First-principles data

1. OH-terminated amorphous HfO₂ (6.7 OH nm⁻²), C atom (in C2H6ClSi; bonded to 3 H and Si; one of 2 alike) of reacted SiMe2Cl2 (split into C2H6ClSi (on O) and Cl (on Hf)), adsorbate coverage of 0.84 per nm²: HSE06 ΔSCF on r2SCAN+rVV10 geometries (remark: not checked against measurements; one small patch, and a learned potential made the glass; other products may be lower) core-level C 1s binding-energy shift (relative to C bonded to 3 H and Si in gaseous SiMe2Cl2) -1.68 eV
2. TMS-functionalized α-cristobalite SiO₂(101) with 2.4 O-TMS and 2.4 OH per nm², C atom (in a molecule with no bond to the surface; bonded to 2 H and 2 C; one of 2 alike) of intact adsorbed BuNH2, adsorbate coverage of 0.61 per nm²: r2SCAN ΔSCF on r2SCAN+rVV10 geometries (remark: not checked against measurements; one of several forms of this termination) core-level C 1s binding-energy shift (relative to C bonded to 2 H and 2 C in gaseous BuNH2, a mean over 2 such atoms) -0.82 eV, initial-state part of the C 1s shift (relative to C bonded to 2 H and 2 C in gaseous BuNH2, a mean over 2 such atoms) 0.10 eV, final-state (screening) part of the C 1s shift (relative to C bonded to 2 H and 2 C in gaseous BuNH2, a mean over 2 such atoms) -0.92 eV